{"compound": "orthorhombic ordered PbS0.125Se0.875", "space_group": "Pmmm, orthorhombic", "system": "v(Pb)[0] defect (site 2 of 4), 32-site supercell, all Δμ = 0 relative to the elemental phases", "method": "PET-OMAD-S (machine-learned potential)", "E_form [eV]": 1.73}